crystal  space group  functional  remark  result
In2Al2As3Sb  Pm  GGA-PBEsol  doubtful  shear modulus (Hill average) 28.02 GPa; Young's modulus (Hill average) 72.35 GPa; Poisson's ratio (Hill average) 0.291; Vickers hardness (empirical estimate) 4.232 GPa; longitudinal speed of sound in a polycrystal 4.408 km/s; transverse speed of sound in a polycrystal 2.394 km/s
Pd2Pt2SiGe3  Pm  MACE-MPA-0 (machine-learned potential)  -  shear modulus (Hill average) 45.79 GPa; Young's modulus (Hill average) 123.6 GPa; highest zone-centre vibration of the computed cell 321.9 cm⁻¹; energy of mixing from PdPtGe2 and PdPtSi2 in the Pmc21 structure 10.86 meV/atom
NbWSe2Te2  P-6m2  r2SCAN+rVV10  -  shear modulus (Hill average) 10.80 GPa; Young's modulus (Hill average) 29.71 GPa; elastic constant C11 77.00 GPa; elastic constant C12 66.30 GPa; elastic constant C13 19.61 GPa; elastic constant C33 40.95 GPa
Ni12AlGaSi2  I4/mmm  PET-OMat-S (machine-learned potential)  -  shear modulus (Hill average) 91.53 GPa; Young's modulus (Hill average) 238.7 GPa; highest zone-centre vibration of the computed cell 328.9 cm⁻¹; energy of mixing from Ni6GaSi and Ni6AlSi in the P4/mmm structure 0.811 meV/atom; Poisson's ratio (Hill average) 0.304; longitudinal speed of sound in a polycrystal 6.338 km/s
LuGaO3  R3c  MACE-MPA-0 (machine-learned potential)  -  shear modulus (Hill average) 66.76 GPa; Young's modulus (Hill average) 174.6 GPa; elastic constant C11 285.3 GPa; elastic constant C12 149.4 GPa; elastic constant C13 89.08 GPa; elastic constant C33 189.3 GPa
Ni2Pd2Pt2Si3  Amm2  SevenNet-l3i5 (machine-learned potential)  doubtful: it relaxed to a cell whose proportions differ from the given one's by over 8%  shear modulus (Hill average) 38.20 GPa; Young's modulus (Hill average) 107.2 GPa; highest zone-centre vibration of the computed cell 401.1 cm⁻¹; energy of mixing from Pd4Pt2Si3 and Ni4Pt2Si3 in the Amm2 structure 47.62 meV/atom; Poisson's ratio (Hill average) 0.404; longitudinal speed of sound in a polycrystal 4.706 km/s
SnSi3Ge4  P-43m  GFN1-xTB (tight binding)  -  shear modulus (Hill average) 32.28 GPa; Young's modulus (Hill average) 84.67 GPa; energy of mixing from SiGe and SnGe in the F-43m structure -25.58 meV/atom; Poisson's ratio (Hill average) 0.311; Vickers hardness (empirical estimate) 4.875 GPa; longitudinal speed of sound in a polycrystal 5.263 km/s
ZrSi2GeO8  P2/m  MACE-MPA-0 (machine-learned potential)  -  shear modulus (Hill average) 139.7 GPa; Young's modulus (Hill average) 350.1 GPa; highest zone-centre vibration of the computed cell 839.1 cm⁻¹; energy of mixing from ZrGe3O8 and ZrSi3O8 in the P2/m structure 2.931 meV/atom
Fe4Ni  Fmmm  EAM (force field)  -  shear modulus (Hill average) 54.36 GPa; Young's modulus (Hill average) 148.2 GPa
Mg2CdHgTe4  Cm  PET-OMat-S (machine-learned potential)  -  shear modulus (Hill average) 11.98 GPa; Young's modulus (Hill average) 32.29 GPa
3R-silver indium oxide  -  MACE-MPA-0 (machine-learned potential)  -  shear modulus (Hill average) 32.62 GPa; Young's modulus (Hill average) 87.94 GPa; elastic constant C11 134.9 GPa; elastic constant C12 53.63 GPa; elastic constant C13 67.80 GPa; elastic constant C33 268.0 GPa
CoAg2Sn2  P-6m2  PET-OMat-S (machine-learned potential)  -  shear modulus (Hill average) 38.79 GPa; Young's modulus (Hill average) 101.9 GPa; elastic constant C11 143.7 GPa; elastic constant C12 72.29 GPa; elastic constant C13 57.54 GPa; elastic constant C33 158.2 GPa
CdHgZn2Se4  Pm  MACE-MPA-0+D3(BJ) (machine-learned potential)  -  shear modulus (Hill average) 15.88 GPa; Young's modulus (Hill average) 43.28 GPa; highest zone-centre vibration of the computed cell 206.5 cm⁻¹
Co2AlPb2  P-3m1  SevenNet-l3i5 (machine-learned potential)  -  shear modulus (Hill average) 22.41 GPa; Young's modulus (Hill average) 57.33 GPa; elastic constant C11 110.2 GPa; elastic constant C12 34.39 GPa; elastic constant C13 30.29 GPa; elastic constant C33 37.85 GPa
Mg4Te3S  Pm-3m  PET-OMAD-S (machine-learned potential)  -  shear modulus (Hill average) 34.51 GPa; Young's modulus (Hill average) 86.58 GPa; highest zone-centre vibration of the computed cell 225.9 cm⁻¹; Poisson's ratio (Hill average) 0.255; longitudinal speed of sound in a polycrystal 4.845 km/s; transverse speed of sound in a polycrystal 2.780 km/s
In2GeSiO7  Cm  SevenNet-0 (machine-learned potential)  -  shear modulus (Hill average) 48.07 GPa; Young's modulus (Hill average) 128.8 GPa; highest zone-centre vibration of the computed cell 1033 cm⁻¹